Computed values

* orthorhombic VAgCs2Se2S2 (Fdd2, #43): r²SCAN enthalpy of formation -1.12 eV atom⁻¹
* LiVO3 (R-3), neutral O vacancy, O-rich: r2SCAN+U ΔE_f 3.08 eV
* rhombohedral TaTiZrLiC2S2 (R3m, #160), (0001) facet: the study of adsorption in HSE06 (starting from r2SCAN's structures) (remark: on one of two sides that nearly tie) HSE06-calculated hydrogen adsorption energy ΔE_H 0.96 eV
* rhombohedral TaHfB2C (R-3m, #166): r²SCAN ρ 12.61 g/cc, E_hull (compound itself excluded from the hull) -2 meV atom⁻¹, E_coh per atom 7.79 eV atom⁻¹, density of states at the Fermi level 0.13 per eV per atom
* triclinic Ba8Bi2O11 (barium bismuth oxide) (P-1, #2): r²SCAN V/N 21.7 Å3/atom
* orthorhombic CsVO6S (Pbcm, #57): r²SCAN bulk modulus 21 GPa
* monoclinic MgNa2B4C4 (P2/c, #13): HSE calculated E_g^dir 2.00 eV
* rhombohedral Ca2HfZrO6 (calcium hafnium zirconium oxide) (R3, #146): r²SCAN enthalpy of formation -3.62 eV atom⁻¹